crystal; space group; case; functional; remark; result; expt.
tetragonal Nb1 Ta4 W1; P4/mmm; -; r²SCAN; -; "lattice constant a 3.280 Å; lattice constant c 9.851 Å; density 15.67 g/cm³; mean distance to the nearest neighbour 2.818 Å; mean distance from W to its 8 nearest neighbours 2.799 Å"; -
cubic H6 Na2 Pd1 (111); Fm-3m; 16.7 Å slab; HSE; -; ionization potential 6.36 eV; -
triclinic Nb2 S9; P-1; -; MACE-MPA-0+D3(BJ) (machine-learned potential); -; bulk modulus 24 GPa; -
LiScTl2F6; Fm-3m; O substituting for F, 1 in 18; GGA-PBEsol; -; "net spin moment of the cell 1 μB; largest spin moment on one atom 0.473 μB"; -
Y3Sc2InN6; C2/m; -; LDA; -; theoretical band gap 0.56 eV; -
tetragonal Bi1 La2 Te1 (001); I4_1/amd; 9.7 Å slab; HISS; doubtful; work function 3.02 eV; -
trigonal Ga1 In1 Te2; P3m1; atomically thin sheet, 2-layer-thick film; LDA; -; theoretical band gap 0.78 eV; -
tetragonal Ir4 Si1 Zn3; I4/mmm; indium-on-zinc substitution (14-fold site), site fraction 1/12; r²SCAN; -; density of states within about 0.4 eV of the Fermi level 0.241 states/eV per atom; -
tetragonal Pd5 Ti3; P4/mmm; lead-on-titanium substitution (next to 10 Pd and 4 Ti), site fraction 1/12; HSE; -; density of states within about 0.4 eV of the Fermi level 0.514 states/eV per atom; -
In2 Ni2 Sr1; -; film, in (001) orientation,, thickness: approx. 10 Å, indexing: ordered cell, substitution: Sn for outermost In; GGA-PBEsol; -; "mean distance to the nearest neighbour 2.575 Å; height between the outermost atoms 8.608 Å; distance from a replaced site to the nearest atom of the rest of the film 2.485 Å"; -
Au4 In1 Pd1; -; film, in (100) orientation,, thickness: approx. 9 Å, indexing: ordered cell, substitution: Cu for outermost Au; GGA-PBEsol; -; work function 4.65 eV; -
cubic Co1 Ga1 Mn1 Ru1; F-43m; -; GGA-PBEsol; -; volume 12.1 Å³ per atom; -
Ti2Ni; Fd-3m; -; LDA; -; density of states within about 0.4 eV of the Fermi level 1.486 states/eV per atom; -
InGaB2As4; P1; (010) surface, 7.4 Å film; r²SCAN; -; electron affinity 4.49 eV; -
LiInSe2; R-3m; (10-10) surface, 9.0 Å film; GGA-PBEsol; -; theoretical band gap 0.00 eV; bulk LiInSe2 (Pna21): band gap 2.86 eV
trigonal Cr1 Mo1 N4 Ti2 (11-20); P3m1; 5.6 Å slab; PBEsol+DMFT; -; "largest lasting moment of a d shell in the paramagnet 1.526 μB; largest instantaneous moment of a d shell 2.363 μB; mass enhancement of the quasiparticles 2.050"; -
6R-TaS2; -; hafnium-on-tantalum substitution (site 1 of 2), site fraction 1/8; LDA; doubtful: it includes the strain energy of another functional's geometry; substitution energy -1.18 eV; -
tetragonal Rh2 Sn2 Sr1 (100); P4/nmm; 4.5 Å slab; r2SCAN+SOC; doubtful: it includes the strain energy of another functional's geometry; surface energy 0.96 J/m²; -
HfMoPt4Si6; Pm; -; r²SCAN; -; "lattice constant a 5.529 Å; lattice constant b 3.543 Å; lattice constant c 9.403 Å"; -
orthorhombic Hf1 Mg1 Mn1 Se4; Imma; indium-on-manganese substitution, site fraction 1/4; B3PW91; doubtful: the moment doesn't fit the electron count, so bands are partly filled on this k-mesh; "theoretical widest gap near the Fermi level 0.882 eV; theoretical gap between filled and empty levels 0.000 eV; net spin moment of the cell 5 μB; largest spin moment on one atom 4.463 μB"; -
In2S2Se; C2/c; Pb substituting for In, 1 in 12; GGA-PBEsol; -; substitution energy 1.14 eV; -
orthorhombic Au1 Ir1 La3 (100); Cmcm; 8.3 Å slab; r²SCAN; -; work function 2.77 eV; -
monoclinic O6 Ta2 V1 (010); C2/m; 3.7 Å slab; rev-vdW-DF2+U+SOC; -; electron affinity 3.95 eV; -
rhombohedral Co2 Ga4 Ir1 Ni1 (11-20); R-3m; 4.1 Å slab; r²SCAN; -; surface energy 1.45 J/m²; -